Simulation summary

Pb3TeSeBr2 (space group P-1) | hybrid DFT (HSE06) (remark: doubtful: it includes the strain energy of another functional's geometry) | energy of mixing from Pb3Te2Br2 and Pb3Se2Br2 in the C2/m structure: 9.008 meV/atom